DFT results

## KAlSiS4 [I222], element: S
r2SCAN, with a core hole results
average S 2p3/2 binding energy (core-hole method): 160.91 eV
maximum S 2p3/2 BE difference between sites: 0.00 eV